Computed values

formula	symmetry	case	functional	remark	result	experiment
tetragonal GaAl2P3	I-4m2, no. 119	-	PBEsol	-	directionally averaged hole effective mass (harmonic mean) 0.296 m0; isotropic shear modulus μ (Hill approximation) 47.93 GPa; E_Hill 121.3 GPa; C11 159.9 GPa; C12 34.77 GPa	-
CoNiSi4	P4/mmm	-	PET-OMat-S (machine-learned potential)	without LO-TO splitting	highest phonon wavenumber at q = 0 (without LO–TO splitting) 381 1/cm	-
rock-salt InN	Fm-3m	at 3 GPa	PBE	-	density of states within about 0.2 eV of the Fermi energy 0.017 states/eV per atom	-
Bi2Al2As3Br3	-	2D slab	LDA	-	computed energy band gap 0.95 eV	-
HfCoNiSi2	I-4m2	+2.25% shear strain between [100] and [001]	PET-OMat-S (machine-learned potential)	-	strain energy per atom 2.107 meV atom⁻¹; σ_shear 2.204 GPa	-
Co2Ag3Cu	P2/m	at 4.5 GPa	WC	-	net magnetization 0.55 Bohr magnetons per atom	-
theta-Al2O3	-	-	r2SCAN	doubtful: it includes the strain energy of another functional's geometry	formation energy -3.35 eV atom⁻¹	Al2O3 (phase not stated): formation enthalpy -1676 kJ/mol (298.15 K)
CdMnTe2	Cm	-	PBEsol	-	highest spin moment of any atom 4.115 Bohr magnetons	-